Computed values

crystal	space group	method	intensity reflection coefficient at 450 nm [%]	intensity reflection coefficient at 550 nm [%]	intensity reflection coefficient at 633 nm [%]	intensity reflection coefficient at 650 nm [%]
LaNiAgGa2	P4/nmm	DFT-r2SCAN	47	56	62	62
Ni6BP2	No. 189	DFT-r2SCAN	56	55	53	53
Co2FeSi	No. 123	DFT-r2SCAN	54	54	47	46
YIn2	I41/amd	DFT-r2SCAN	60	63	64	65